Calculations on CLu2N2O2 (space group P-3m1) with MACE-MPA-0 (machine-learned potential) yield a bulk modulus B of 151 GPa.
With DFT-HSE06, we obtain for BeS3SeZn3 (space group Cm) a computed minimum direct energy gap of 3.589 eV.
Calculations on MgGeN2 (magnesium germanium nitride) (space group R-3m) with DFT-r2SCAN yield a density of 3.747 g cm⁻³, a mean NN distance of 1.822 Å, a unit-cell edge length a of 3.412 Å, a lattice parameter c of 16.48 Å and an average distance from the Mg site to its 6 nearest neighbors of 2.239 Å. In experiments on MgGeN2 (Pna21), the density is 4.41 g/cm³ (X-ray density, X-ray powder diffraction).
Calculations on CrH6LiRb2 (space group P-3m1) with MACE-MPA-0 (machine-learned potential) yield a bulk modulus B of 17 GPa.